KMnTe2 (space group I-4m2, No. 119), (100) surface, film 8.5 angstroms in thickness by DFT (r2SCAN) → electronic density of states near the Fermi level (within about 0.2 eV) 0.302 states/eV per atom, spin polarization near EF 56.56 %, maximum local spin moment 4.327 μ_B
Fe3Ni4Ga (space group I4/mmm, No. 139), (100) surface, film 7.1 angstroms in thickness by DFT-PBEsol → net spin moment 1.26 μB/atom